Simulation summary

caesium hexafluorocobaltate(IV) in No. 225 / r2SCAN+U / D$_{calc}$: 4.13 g/cm³ / E$_{compound}$ − E$_{competing}$ phases: -69 meV per atom
LuZrW$_{3}$C$_{5}$ in No. 31 / DFT-r2SCAN / D$_{calc}$: 12.82 g/cm³ / E$_{compound}$ − E$_{competing}$ phases: 70 meV per atom / cohesive energy E$_{c}$: 7.56 eV atom⁻¹ / DOS at the Fermi level: 0.38 per eV per atom
Ti$_{6}$Ta$_{3}$Au$_{4}$C$_{6}$ in No. 160 / DFT-r2SCAN / D$_{calc}$: 11.14 g/cm³ / E$_{compound}$ − E$_{competing}$ phases: 39 meV per atom / cohesive energy E$_{c}$: 6.61 eV atom⁻¹ / DOS at the Fermi level: 0.46 per eV per atom
Fe$_{2}$GaTe in No. 194 / DFT-PBEsol / D$_{calc}$: 5.90 g/cm³ / E$_{compound}$ − E$_{competing}$ phases: 128 meV per atom / DOS at the Fermi level: 0.68 per eV per atom
BiPtTe in No. 11 / r2SCAN+D4 / D$_{calc}$: 11.28 g/cm³ / E$_{compound}$ − E$_{competing}$ phases: 29 meV per atom / DOS at the Fermi level: 0.44 per eV per atom; vs lab value: BiPtTe (maslovite, Pa-3): density = 11.81 g/cm³ (calculated from X-ray cell)
GeS in Pmn21 / r2SCAN+rVV10 / D$_{calc}$: 3.71 g/cm³ / E$_{compound}$ − E$_{competing}$ phases: 67 meV per atom / cohesive energy E$_{c}$: 3.80 eV atom⁻¹; vs lab value: GeS (Pnma): cohesive energy = 715 kJ/mol (heats of formation); GeS (amorphous): density = 3.31 g/cm³ (freshly precipitated powder)
Rb$_{2}$BaCr$_{2}$O$_{8}$ in No. 166 / r2SCAN+rVV10 / D$_{calc}$: 4.27 g/cm³ / E$_{compound}$ − E$_{competing}$ phases: -17 meV per atom / cohesive energy E$_{c}$: 5.04 eV atom⁻¹
HgNb$_{6}$S$_{14}$ in No. 1 / r2SCAN+rVV10 / D$_{calc}$: 4.86 g/cm³ / E$_{compound}$ − E$_{competing}$ phases: 93 meV per atom / cohesive energy E$_{c}$: 4.99 eV atom⁻¹
Li$_{2}$CaPN$_{3}$ in No. 15 / DFT-r2SCAN / D$_{calc}$: 2.80 g/cm³ / cohesive energy E$_{c}$: 4.24 eV atom⁻¹
TiFeCoAl in F-43m / r2SCAN+rVV10 / D$_{calc}$: 6.63 g/cm³ / E$_{compound}$ − E$_{competing}$ phases: -20 meV per atom / cohesive energy E$_{c}$: 5.12 eV atom⁻¹
digallium tritelluride in No. 122 / r2SCAN+rVV10 / D$_{calc}$: 5.62 g/cm³ / E$_{compound}$ − E$_{competing}$ phases: 14 meV per atom / cohesive energy E$_{c}$: 3.08 eV atom⁻¹; vs lab value: Ga2Te3 (F-43m): cohesive energy = 3.04 eV per atom (heats of formation); Ga2Te3 (zinc blende, F-43m): density = 5.57 g/cm³
TiNbTe$_{4}$ in No. 12, spin-paired calculation / r2SCAN+D4 / D$_{calc}$: 6.55 g/cm³ / DOS at the Fermi level: 0.378 per eV per atom
Hg$_{3}$ScHf$_{5}$N$_{5}$ in No. 156 / DFT-r2SCAN / D$_{calc}$: 12.89 g/cm³ / E$_{compound}$ − E$_{competing}$ phases: 35 meV per atom / cohesive energy E$_{c}$: 5.83 eV atom⁻¹ / DOS at the Fermi level: 0.24 per eV per atom
NaGdAu14Se16 in C2/m / r2SCAN+rVV10 / D$_{calc}$: 9.17 g/cm³ / E$_{compound}$ − E$_{competing}$ phases: 45 meV per atom / cohesive energy E$_{c}$: 3.43 eV atom⁻¹
Ir3Pb7 in Im-3m, no spin / DFT-r2SCAN / D$_{calc}$: 14.07 g/cm³ / cohesive energy E$_{c}$: 4.03 eV atom⁻¹ / DOS at the Fermi level: 0.474 per eV per atom
Lu$_{15}$In$_{4}$ZrN$_{20}$ in No. 160 / DFT-r2SCAN / D$_{calc}$: 10.98 g/cm³ / E$_{compound}$ − E$_{competing}$ phases: 40 meV per atom / cohesive energy E$_{c}$: 6.04 eV atom⁻¹ / DOS at the Fermi level: 0.07 per eV per atom
Bi2Mg8O11 in P2 / r2SCAN+U / D$_{calc}$: 5.47 g/cm³ / E$_{compound}$ − E$_{competing}$ phases: 37 meV per atom
RbIn(CO$_{3}$)(OH)$_{2}$ in No. 63 / r2SCAN+rVV10 / D$_{calc}$: 3.85 g/cm³ / E$_{compound}$ − E$_{competing}$ phases: 7 meV per atom / cohesive energy E$_{c}$: 4.65 eV atom⁻¹
Hf$_{6}$SnO$_{13}$ in No. 2 / DFT-r2SCAN / D$_{calc}$: 9.51 g/cm³ / E$_{compound}$ − E$_{competing}$ phases: 53 meV per atom / cohesive energy E$_{c}$: 7.43 eV atom⁻¹
W3Ir2Pt3 in Amm2 / DFT-r2SCAN / D$_{calc}$: 21.05 g/cm³ / E$_{compound}$ − E$_{competing}$ phases: 89 meV per atom / cohesive energy E$_{c}$: 7.15 eV atom⁻¹ / DOS at the Fermi level: 0.53 per eV per atom
Sr$_{2}$CuPaO$_{6}$ in No. 14 / DFT-r2SCAN / D$_{calc}$: 6.88 g/cm³ / E$_{compound}$ − E$_{competing}$ phases: 73 meV per atom / cohesive energy E$_{c}$: 5.86 eV atom⁻¹
SiC in Pnma / DFT-r2SCAN / D$_{calc}$: 3.19 g/cm³ / E$_{compound}$ − E$_{competing}$ phases: 35 meV per atom / cohesive energy E$_{c}$: 6.41 eV atom⁻¹; vs lab value: SiC (hexagonal, P63mc): density = 3.16 g/cm³; SiC (phase not stated): cohesive energy = 6.34 eV per atom (bulk 3D crystal)
rock salt scandium monoarsenide / DFT-r2SCAN / D$_{calc}$: 4.85 g/cm³ / E$_{compound}$ − E$_{competing}$ phases: -408 meV per atom / cohesive energy E$_{c}$: 5.04 eV atom⁻¹ / DOS at the Fermi level: 0.11 per eV per atom; vs lab value: cohesive energy = 945 kJ/mol (heats of formation)
Rh4Pd2Be5 in I4mm / DFT-r2SCAN / D$_{calc}$: 9.14 g/cm³ / E$_{compound}$ − E$_{competing}$ phases: 26 meV per atom / cohesive energy E$_{c}$: 5.03 eV atom⁻¹ / DOS at the Fermi level: 0.43 per eV per atom
CaF2-type nickel disilicide / DFT-r2SCAN / D$_{calc}$: 4.88 g/cm³ / E$_{compound}$ − E$_{competing}$ phases: -27 meV per atom / DOS at the Fermi level: 0.27 per eV per atom; vs lab value: density = 4.83 g/cm³
Ni$_{3}$CrO$_{4}$(SeO$_{4}$)$_{2}$ in No. 2 / r2SCAN+rVV10 / D$_{calc}$: 4.73 g/cm³ / E$_{compound}$ − E$_{competing}$ phases: -3 meV per atom / cohesive energy E$_{c}$: 4.41 eV atom⁻¹
Na$_{3}$CuNb$_{2}$Sb$_{2}$O$_{12}$ in No. 2 / DFT-r2SCAN / D$_{calc}$: 4.90 g/cm³ / E$_{compound}$ − E$_{competing}$ phases: 31 meV per atom / cohesive energy E$_{c}$: 5.06 eV atom⁻¹
Zn$_{9}$P$_{2}$Se$_{6}$ in No. 44 / r2SCAN+rVV10 / D$_{calc}$: 5.18 g/cm³ / E$_{compound}$ − E$_{competing}$ phases: 47 meV per atom / cohesive energy E$_{c}$: 2.88 eV atom⁻¹
La2Ga2Te in R-3m / r2SCAN+rVV10 / D$_{calc}$: 6.54 g/cm³ / E$_{compound}$ − E$_{competing}$ phases: -51 meV per atom / cohesive energy E$_{c}$: 4.69 eV atom⁻¹ / DOS at the Fermi level: 0.26 per eV per atom
LiIn$_{7}$V$_{7}$O$_{28}$(ClO$_{4}$) in No. 1 / r2SCANh / D$_{calc}$: 4.44 g/cm³ / E$_{compound}$ − E$_{competing}$ phases: 54 meV per atom
AlAs2O6 in P63 / DFT-r2SCAN / D$_{calc}$: 4.04 g/cm³ / E$_{compound}$ − E$_{competing}$ phases: -2 meV per atom / cohesive energy E$_{c}$: 4.80 eV atom⁻¹
CaZrIr4Al3 in P4/mmm / DFT-r2SCAN / D$_{calc}$: 10.51 g/cm³ / cohesive energy E$_{c}$: 6.03 eV atom⁻¹ / DOS at the Fermi level: 0.395 per eV per atom